| compound | symmetry | case | measured | theory | remark | result |
|---|---|---|---|---|---|---|
| ordered W$_{0.5}$Mo$_{0.5}$SSe | P3m1 | biaxial ε$_{∥}$ = +1.2%, (0001) plane | - | PBE+D3(BJ) | - | lowest optical phonon frequency at Γ (imaginary shown as negative) 29.08 cm^-1 |
| ErZr$_{2}$V$_{3}$Si$_{6}$ | Immm | - | - | DFT-PBE | - | E$_{form}$ -0.6 eV atom⁻¹ |
| NaBBr₄ | No. 63 | - | - | PBEsol+D3(BJ) | doubtful: it includes the strain energy of another functional's geometry | E$_{form}$ -1.1 eV atom⁻¹ |
| Cu$_{2}$ScAlO$_{4}$ | P-3m1 | - | - | DFT-PBE | doubtful | direction-averaged hole mass m$_{h}$ (harmonic mean) 1.377 m_e |
| SeS$_{2}$ | C2 | P1 ordered phase, 33% dissimilar pairs | - | PET-OMAD-S+D3(BJ) (machine-learned potential) | doubtful: it relaxed to a cell whose proportions differ from the given one's by over 8% | volume 21 Å^3/atom |
| monoclinic NaOH | - | - | NaOH (orthorhombic, Cmcm): refractive index 1.457 (at 589 nm, least principal value) | DFT-PBE | - | mean electronic dielectric constant ε$_{∞}$ 2.338; polarization-averaged long-wavelength refractive index 1.529 |
| BaTi$_{2}$SnO$_{6}$ | P4/mmm | - | - | MACE-MPA-0+D3(BJ) (machine-learned potential) | without LO-TO splitting | highest Γ-point phonon frequency 670 cm^-1 |
| ordered Hf$_{0.5}$Ti$_{1.5}$NbN$_{3}$ | P3m1 | at 2 GPa | - | DFT (r2SCAN) | - | mean density of states in a window of roughly ±0.4 eV centred on E$_{F}$ 0.411 states/eV per atom |